First-principles data

At the transition-state theory with Eckart tunneling on PBE0-D3(BJ)//ωB97X-D3(BJ) level, the protonolysis reaction ReCl5 + HN(CH3)2 → Re(N(CH3)2)Cl4 + HCl in the gas phase (remark: the same calculation in ωB97M-V missed its lab check on rates; strong spin-orbit coupling is left out) shows a log10 k at 100 °C (high-pressure limit, k in cm³ molecule⁻¹ s⁻¹) of -15.6, a log10 k at 200 °C (high-pressure limit, k in cm³ molecule⁻¹ s⁻¹) of -15.4, a log10 k at 300 °C (high-pressure limit, k in cm³ molecule⁻¹ s⁻¹) of -15.2 and a log10 k at 400 °C (high-pressure limit, k in cm³ molecule⁻¹ s⁻¹) of -15.0. At the transition-state theory with Eckart tunneling on CCSD(T)//ωB97X-D3(BJ) level, the gas-phase conversion of SiF(NH2)3 to Si(NH2)4 via protonolysis by NH3 with release of HF (remark: the same calculation in ωB97M-V missed its lab check on rates; part of the path wasn't followed, so the barrier may be higher) shows a log10 k at 100 °C (high-pressure limit, k in cm³ molecule⁻¹ s⁻¹) of -29.7, a log10 k at 200 °C (high-pressure limit, k in cm³ molecule⁻¹ s⁻¹) of -26.5, a log10 k at 300 °C (high-pressure limit, k in cm³ molecule⁻¹ s⁻¹) of -24.3 and a log10 k at 400 °C (high-pressure limit, k in cm³ molecule⁻¹ s⁻¹) of -22.8. At the transition-state theory with Eckart tunneling on CCSD(T)//ωB97X-D3(BJ) level, InF3 + SiCl4 → InClF2 + SiCl3F (gas-phase ligand exchange) (remark: not checked against measurements; part of the path wasn't followed, so the barrier may be higher; overstated, as the saddle lies below the reactants; its basis overbinds saddles with such heavy atoms, so the barrier is probably too low) shows a log10 k at 100 °C (high-pressure limit, k in cm³ molecule⁻¹ s⁻¹) of -11.4, a log10 k at 200 °C (high-pressure limit, k in cm³ molecule⁻¹ s⁻¹) of -12.0, a log10 k at 300 °C (high-pressure limit, k in cm³ molecule⁻¹ s⁻¹) of -12.4 and a log10 k at 400 °C (high-pressure limit, k in cm³ molecule⁻¹ s⁻¹) of -12.7. According to transition-state theory with Eckart tunneling on PBE0-D3(BJ)//ωB97X-D3(BJ), the oxidative addition Pt(CH3)2(CO)2(g) + CH3CH2I(g) → Pt(C2H5)(CH3)2I(CO)2(g) (remark: the same calculation in ωB97M-V missed its lab check on rates; may be far slower at low pressure; backside and radical paths weren't searched) has a log10 k at 100 °C (high-pressure limit, k in cm³ molecule⁻¹ s⁻¹) of -42.5, a log10 k at 200 °C (high-pressure limit, k in cm³ molecule⁻¹ s⁻¹) of -36.7, a log10 k at 300 °C (high-pressure limit, k in cm³ molecule⁻¹ s⁻¹) of -32.9 and a log10 k at 400 °C (high-pressure limit, k in cm³ molecule⁻¹ s⁻¹) of -30.2. According to transition-state theory with Eckart tunneling on CCSD(T)//ωB97X-D3(BJ), the gas-phase ligand exchange SiH2(CH3)(N(CH3)2) + SiH4 → SiH3N(CH3)2 + SiH3CH3 (remark: not checked against measurements) has a log10 k at 100 °C (high-pressure limit, k in cm³ molecule⁻¹ s⁻¹) of -52.2, a log10 k at 200 °C (high-pressure limit, k in cm³ molecule⁻¹ s⁻¹) of -44.1, a log10 k at 300 °C (high-pressure limit, k in cm³ molecule⁻¹ s⁻¹) of -38.9 and a log10 k at 400 °C (high-pressure limit, k in cm³ molecule⁻¹ s⁻¹) of -35.2. According to transition-state theory with Eckart tunneling on PBE0-D3(BJ)//ωB97X-D3(BJ), GaH(CH3)2 + AlH3 → GaH2(CH3) + AlH2(CH3) (gas-phase ligand exchange) (remark: not checked against measurements; in ωB97M-V at 300 °C it's limited by collisions, so only an upper bound; overstated, as the saddle lies below the reactants) has a log10 k at 100 °C (high-pressure limit, k in cm³ molecule⁻¹ s⁻¹) of -9.3, a log10 k at 200 °C (high-pressure limit, k in cm³ molecule⁻¹ s⁻¹) of -9.3, a log10 k at 300 °C (high-pressure limit, k in cm³ molecule⁻¹ s⁻¹) of -9.3 and a log10 k at 400 °C (high-pressure limit, k in cm³ molecule⁻¹ s⁻¹) of -9.3. At the transition-state theory with Eckart tunneling on ωB97M-V//ωB97X-D3(BJ) level, the gas-phase oxygen transfer Rh(MeCp) + N2O → RhO(MeCp) + N2 (remark: this method missed its lab check on rates; needs a change of spin, so may be far slower; overstated, as the saddle lies below the reactants; a far lower saddle may exist) shows a log10(k_∞/cm³ molecule⁻¹ s⁻¹) at 100 °C on the triplet surface of -9.5, a log10(k_∞/cm³ molecule⁻¹ s⁻¹) at 200 °C on the triplet surface of -10.0, a log10(k_∞/cm³ molecule⁻¹ s⁻¹) at 300 °C on the triplet surface of -10.6 and a log10(k_∞/cm³ molecule⁻¹ s⁻¹) at 400 °C on the triplet surface of -11.0. At the transition-state theory with Eckart tunneling on PW6B95-D3(BJ)//ωB97X-D3(BJ) level, the gas-phase ligand exchange CrO2Cl2 + Al(N(CH3)2)3 → CrO2(N(CH3)2)Cl + Al(N(CH3)2)2Cl (remark: not checked against measurements; part of the path wasn't followed, so the barrier may be higher; overstated, as the saddle lies below the reactants) shows a log10 k at 100 °C (high-pressure limit, k in cm³ molecule⁻¹ s⁻¹) of -11.1, a log10 k at 200 °C (high-pressure limit, k in cm³ molecule⁻¹ s⁻¹) of -12.0, a log10 k at 300 °C (high-pressure limit, k in cm³ molecule⁻¹ s⁻¹) of -12.6 and a log10 k at 400 °C (high-pressure limit, k in cm³ molecule⁻¹ s⁻¹) of -13.0. According to transition-state theory with Eckart tunneling on ωB97M-V//ωB97X-D3(BJ) (ωB97X-V for some structures), the gas-phase silylation reaction MoOF4 + SiHCl3 → MoO(SiCl3)F3 + HF (remark: not checked against measurements) has a log10 k at 100 °C (high-pressure limit, k in cm³ molecule⁻¹ s⁻¹) of -42.7, a log10 k at 200 °C (high-pressure limit, k in cm³ molecule⁻¹ s⁻¹) of -36.8, a log10 k at 300 °C (high-pressure limit, k in cm³ molecule⁻¹ s⁻¹) of -32.9 and a log10 k at 400 °C (high-pressure limit, k in cm³ molecule⁻¹ s⁻¹) of -30.2. At the transition-state theory with Eckart tunneling on ωB97M-V//ωB97X-D3(BJ) level, the gas-phase ligand exchange WBr5 + SiH(CH3)3 → WHBr4 + SiBr(CH3)3 (remark: not checked against measurements; strong spin-orbit coupling is left out) shows a log10 k at 100 °C (high-pressure limit, k in cm³ molecule⁻¹ s⁻¹) of -17.8, a log10 k at 200 °C (high-pressure limit, k in cm³ molecule⁻¹ s⁻¹) of -17.4, a log10 k at 300 °C (high-pressure limit, k in cm³ molecule⁻¹ s⁻¹) of -17.0 and a log10 k at 400 °C (high-pressure limit, k in cm³ molecule⁻¹ s⁻¹) of -16.8. At the transition-state theory with Eckart tunneling on PBE0-D3(BJ)//ωB97X-D3(BJ) level, the gas-phase conversion of Zn(C2H5)(NH2) to Zn(NH2)2 via protonolysis by NH3 with release of C2H6 (remark: the same calculation in ωB97M-V missed its lab check on rates) shows a log10 k at 100 °C (high-pressure limit, k in cm³ molecule⁻¹ s⁻¹) of -26.5, a log10 k at 200 °C (high-pressure limit, k in cm³ molecule⁻¹ s⁻¹) of -23.9, a log10 k at 300 °C (high-pressure limit, k in cm³ molecule⁻¹ s⁻¹) of -22.1 and a log10 k at 400 °C (high-pressure limit, k in cm³ molecule⁻¹ s⁻¹) of -20.8. At the transition-state theory with Eckart tunneling on ωB97M-V//ωB97X-D3(BJ) level, the protolysis of CpIn by HCl in the gas phase, giving InCl and cyclopentadiene (remark: this method missed its lab check on rates) shows a log10 k at 100 °C (high-pressure limit, k in cm³ molecule⁻¹ s⁻¹) of -18.9, a log10 k at 200 °C (high-pressure limit, k in cm³ molecule⁻¹ s⁻¹) of -17.6, a log10 k at 300 °C (high-pressure limit, k in cm³ molecule⁻¹ s⁻¹) of -16.7 and a log10 k at 400 °C (high-pressure limit, k in cm³ molecule⁻¹ s⁻¹) of -16.1. At the transition-state theory with Eckart tunneling on r2SCAN-D4//ωB97X-D3(BJ) level, SiF4 + SiH2I2 → SiF3I + SiH2FI (gas-phase ligand exchange) (remark: not checked against measurements) shows a log10 k at 100 °C (high-pressure limit, k in cm³ molecule⁻¹ s⁻¹) of -36.8, a log10 k at 200 °C (high-pressure limit, k in cm³ molecule⁻¹ s⁻¹) of -32.0, a log10 k at 300 °C (high-pressure limit, k in cm³ molecule⁻¹ s⁻¹) of -28.9 and a log10 k at 400 °C (high-pressure limit, k in cm³ molecule⁻¹ s⁻¹) of -26.7. At the transition-state theory with Eckart tunneling on PBE0-D3(BJ)//ωB97X-D3(BJ) level, the gas-phase silylation reaction Mo(N(CH3)2)4 + Si2H6 → Mo(N(CH3)2)3(SiH3) + SiH3N(CH3)2 (remark: not checked against measurements; needs a change of spin, so may be far slower; another path may be far faster) shows a singlet-channel log₁₀[k_∞(100 °C)/(cm³ molecule⁻¹ s⁻¹)] of -26.3, a singlet-channel log₁₀[k_∞(200 °C)/(cm³ molecule⁻¹ s⁻¹)] of -24.1, a singlet-channel log₁₀[k_∞(300 °C)/(cm³ molecule⁻¹ s⁻¹)] of -22.6 and a singlet-channel log₁₀[k_∞(400 °C)/(cm³ molecule⁻¹ s⁻¹)] of -21.5. At the transition-state theory with Eckart tunneling on PW6B95-D3(BJ)//ωB97X-D3(BJ) level, the gas-phase abstraction Mo((CH3)3CN)2(N(CH3)2)2 + H → Mo((CH3)3CN)2(CH3NCH2)(N(CH3)2) + H2 (remark: not checked against measurements) shows a log10 k at 100 °C (high-pressure limit, k in cm³ molecule⁻¹ s⁻¹) of -11.3, a log10 k at 200 °C (high-pressure limit, k in cm³ molecule⁻¹ s⁻¹) of -11.2, a log10 k at 300 °C (high-pressure limit, k in cm³ molecule⁻¹ s⁻¹) of -11.1 and a log10 k at 400 °C (high-pressure limit, k in cm³ molecule⁻¹ s⁻¹) of -11.0. At the transition-state theory with Eckart tunneling on PBE0-D3(BJ)//ωB97X-D3(BJ) level, the addition reaction MoO2Cl2 + HBr → MoO(OH)BrCl2 in the gas phase (remark: not checked against measurements; may be far slower at low pressure) shows a log10 k at 100 °C (high-pressure limit, k in cm³ molecule⁻¹ s⁻¹) of -20.1, a log10 k at 200 °C (high-pressure limit, k in cm³ molecule⁻¹ s⁻¹) of -18.7, a log10 k at 300 °C (high-pressure limit, k in cm³ molecule⁻¹ s⁻¹) of -17.8 and a log10 k at 400 °C (high-pressure limit, k in cm³ molecule⁻¹ s⁻¹) of -17.1. At the transition-state theory with Eckart tunneling on r2SCAN-D4//ωB97X-D3(BJ) level, the gas-phase protolysis Si(CH3)4 + CH3OH → Si(CH3)3(OCH3) + CH4 (remark: the same calculation in ωB97M-V missed its lab check on rates) shows a log10 k at 100 °C (high-pressure limit, k in cm³ molecule⁻¹ s⁻¹) of -38.5, a log10 k at 200 °C (high-pressure limit, k in cm³ molecule⁻¹ s⁻¹) of -33.3, a log10 k at 300 °C (high-pressure limit, k in cm³ molecule⁻¹ s⁻¹) of -29.8 and a log10 k at 400 °C (high-pressure limit, k in cm³ molecule⁻¹ s⁻¹) of -27.4. According to transition-state theory with Eckart tunneling on PW6B95-D3(BJ)//ωB97X-D3(BJ), the gas-phase oxidative addition MoCp2 + GeH4 → MoH(GeH3)Cp2 (remark: the same calculation in ωB97M-V missed its lab check on rates; spin-contaminated; needs a change of spin, so may be far slower; another path, which needs no crossing of spins, may set the rate; may be far slower at low pressure) has a singlet-channel log₁₀[k_∞(100 °C)/(cm³ molecule⁻¹ s⁻¹)] of -16.2, a singlet-channel log₁₀[k_∞(200 °C)/(cm³ molecule⁻¹ s⁻¹)] of -15.5, a singlet-channel log₁₀[k_∞(300 °C)/(cm³ molecule⁻¹ s⁻¹)] of -14.9 and a singlet-channel log₁₀[k_∞(400 °C)/(cm³ molecule⁻¹ s⁻¹)] of -14.6. At the transition-state theory with Eckart tunneling on PW6B95-D3(BJ)//ωB97X-D3(BJ) level, the gas-phase abstraction Al(CH3CH(CH3)O)(CH3)2 + F → Al(CH3CH(CH3)O)(CH2)(CH3) + HF (remark: in ωB97M-V at 300 °C it's limited by collisions, so only an upper bound; overstated, as the saddle lies below the reactants; the pair may be trapped as a complex) shows a log10 k at 100 °C (high-pressure limit, k in cm³ molecule⁻¹ s⁻¹) of -9.3, a log10 k at 200 °C (high-pressure limit, k in cm³ molecule⁻¹ s⁻¹) of -9.2, a log10 k at 300 °C (high-pressure limit, k in cm³ molecule⁻¹ s⁻¹) of -9.2 and a log10 k at 400 °C (high-pressure limit, k in cm³ molecule⁻¹ s⁻¹) of -9.1. According to transition-state theory with Eckart tunneling on PBE0-D3(BJ)//ωB97X-D3(BJ), the gas-phase ligand exchange Ti(CH3)2Cp2 + AlCl3 → Ti(CH3)Cp2Cl + Al(CH3)Cl2 (remark: not checked against measurements; overstated, as the saddle lies below the reactants) has a log10 k at 100 °C (high-pressure limit, k in cm³ molecule⁻¹ s⁻¹) of -9.6, a log10 k at 200 °C (high-pressure limit, k in cm³ molecule⁻¹ s⁻¹) of -9.6, a log10 k at 300 °C (high-pressure limit, k in cm³ molecule⁻¹ s⁻¹) of -10.2 and a log10 k at 400 °C (high-pressure limit, k in cm³ molecule⁻¹ s⁻¹) of -11.0. According to transition-state theory with Eckart tunneling on PBE0-D3(BJ)//ωB97X-D3(BJ), the gas-phase oxidative addition TaHCp2 + Si2H6 → TaH(SiH3)2Cp2 (remark: the same calculation in ωB97M-V missed its lab check on rates; spin-contaminated; needs a change of spin, so may be far slower; may be far slower at low pressure; strong spin-orbit coupling is left out) has a singlet-channel log₁₀[k_∞(100 °C)/(cm³ molecule⁻¹ s⁻¹)] of -18.9, a singlet-channel log₁₀[k_∞(200 °C)/(cm³ molecule⁻¹ s⁻¹)] of -18.1, a singlet-channel log₁₀[k_∞(300 °C)/(cm³ molecule⁻¹ s⁻¹)] of -17.5 and a singlet-channel log₁₀[k_∞(400 °C)/(cm³ molecule⁻¹ s⁻¹)] of -17.1. At the transition-state theory with Eckart tunneling on r2SCAN-D4//ωB97X-D3(BJ) level, the gas-phase reaction of Pt(CH3)2(cod) with SiH2Cl2 giving Pt(SiHCl2)(CH3)(cod) and CH4 (cod: 1,5-cyclooctadiene) (remark: not checked against measurements) shows a log10 k at 100 °C (high-pressure limit, k in cm³ molecule⁻¹ s⁻¹) of -22.9, a log10 k at 200 °C (high-pressure limit, k in cm³ molecule⁻¹ s⁻¹) of -21.4, a log10 k at 300 °C (high-pressure limit, k in cm³ molecule⁻¹ s⁻¹) of -20.5 and a log10 k at 400 °C (high-pressure limit, k in cm³ molecule⁻¹ s⁻¹) of -19.8. At the transition-state theory with Eckart tunneling on r2SCAN-D4//ωB97X-D3(BJ) level, the gas-phase protolysis Mo(N(CH3)2)4 + (CH3)2NNH2 → Mo(CH3N(CH3)NH)(N(CH3)2)3 + HN(CH3)2 (remark: the same calculation in ωB97M-V missed its lab check on rates; part of the path wasn't followed, so the barrier may be higher) shows a log10 k at 100 °C (high-pressure limit, k in cm³ molecule⁻¹ s⁻¹) of -24.1, a log10 k at 200 °C (high-pressure limit, k in cm³ molecule⁻¹ s⁻¹) of -22.4, a log10 k at 300 °C (high-pressure limit, k in cm³ molecule⁻¹ s⁻¹) of -21.2 and a log10 k at 400 °C (high-pressure limit, k in cm³ molecule⁻¹ s⁻¹) of -20.4. According to transition-state theory with Eckart tunneling on PBE0-D3(BJ)//ωB97X-D3(BJ), MoOF4 + BCl3 → MoOClF3 + BCl2F (gas-phase ligand exchange) (remark: not checked against measurements) has a log10 k at 100 °C (high-pressure limit, k in cm³ molecule⁻¹ s⁻¹) of -16.9, a log10 k at 200 °C (high-pressure limit, k in cm³ molecule⁻¹ s⁻¹) of -16.4, a log10 k at 300 °C (high-pressure limit, k in cm³ molecule⁻¹ s⁻¹) of -16.1 and a log10 k at 400 °C (high-pressure limit, k in cm³ molecule⁻¹ s⁻¹) of -15.8. According to transition-state theory with Eckart tunneling on CCSD(T)//ωB97X-D3(BJ), the gas-phase protolysis Ta(CH3O)Cl4 + CH3OH → Ta(CH3O)2Cl3 + HCl (remark: the same calculation in ωB97M-V missed its lab check on rates; overstated, as the saddle lies below the reactants; its basis overbinds saddles with such heavy atoms, so the barrier is probably too low) has a log10 k at 100 °C (high-pressure limit, k in cm³ molecule⁻¹ s⁻¹) of -12.9, a log10 k at 200 °C (high-pressure limit, k in cm³ molecule⁻¹ s⁻¹) of -13.3, a log10 k at 300 °C (high-pressure limit, k in cm³ molecule⁻¹ s⁻¹) of -13.5 and a log10 k at 400 °C (high-pressure limit, k in cm³ molecule⁻¹ s⁻¹) of -13.6. According to transition-state theory with Eckart tunneling on r2SCAN-D4//ωB97X-D3(BJ), the gas-phase conversion of W(CH3)6 to W(CH3)5I via protonolysis by HI with release of CH4 (remark: the same calculation in ωB97M-V missed its lab check on rates) has a log10 k at 100 °C (high-pressure limit, k in cm³ molecule⁻¹ s⁻¹) of -19.8, a log10 k at 200 °C (high-pressure limit, k in cm³ molecule⁻¹ s⁻¹) of -18.7, a log10 k at 300 °C (high-pressure limit, k in cm³ molecule⁻¹ s⁻¹) of -17.9 and a log10 k at 400 °C (high-pressure limit, k in cm³ molecule⁻¹ s⁻¹) of -17.3. At the transition-state theory with Eckart tunneling on ωB97M-V//ωB97X-D3(BJ) level, the gas-phase conversion of In(CH3)I2 to InI3 via protonolysis by HI with release of CH4 (remark: this method missed its lab check on rates) shows a log10 k at 100 °C (high-pressure limit, k in cm³ molecule⁻¹ s⁻¹) of -21.5, a log10 k at 200 °C (high-pressure limit, k in cm³ molecule⁻¹ s⁻¹) of -19.9, a log10 k at 300 °C (high-pressure limit, k in cm³ molecule⁻¹ s⁻¹) of -18.8 and a log10 k at 400 °C (high-pressure limit, k in cm³ molecule⁻¹ s⁻¹) of -18.0. At the transition-state theory with Eckart tunneling on r2SCAN-D4//ωB97X-D3(BJ) level, the gas-phase conversion of WO(NH2)2Cl2 to WO(NH2)3Cl via protonolysis by NH3 with release of HCl (remark: the same calculation in ωB97M-V missed its lab check on rates) shows a log10 k at 100 °C (high-pressure limit, k in cm³ molecule⁻¹ s⁻¹) of -17.3, a log10 k at 200 °C (high-pressure limit, k in cm³ molecule⁻¹ s⁻¹) of -16.5, a log10 k at 300 °C (high-pressure limit, k in cm³ molecule⁻¹ s⁻¹) of -15.9 and a log10 k at 400 °C (high-pressure limit, k in cm³ molecule⁻¹ s⁻¹) of -15.5. According to transition-state theory with Eckart tunneling on r2SCAN-D4//ωB97X-D3(BJ), the gas-phase silylation ScCp2Cl + SiH4 → Sc(SiH3)CpCl + CpH (remark: not checked against measurements) has a log10 k at 100 °C (high-pressure limit, k in cm³ molecule⁻¹ s⁻¹) of -37.6, a log10 k at 200 °C (high-pressure limit, k in cm³ molecule⁻¹ s⁻¹) of -31.2, a log10 k at 300 °C (high-pressure limit, k in cm³ molecule⁻¹ s⁻¹) of -26.9 and a log10 k at 400 °C (high-pressure limit, k in cm³ molecule⁻¹ s⁻¹) of -24.1.